First-principles data

[r²SCAN+rVV10] polar orthorhombic (Pca21) ZrO2, (001) film at +2% biaxial strain: mean Born effective charge on Zr atoms = 5.37 e, mean Born effective charge on O atoms = -2.69 e
[r²SCAN+rVV10] polar orthorhombic HfO2 containing Zr on 50% of the cation sites in a planar arrangement, adjacent cation planes normal to the a axis being filled in turn, unstrained Hf16Zr16O64 supercell: mean Born effective charge on Zr atoms = 5.32 e, mean Born effective charge on Hf atoms = 5.26 e, mean Born effective charge on O atoms = -2.64 e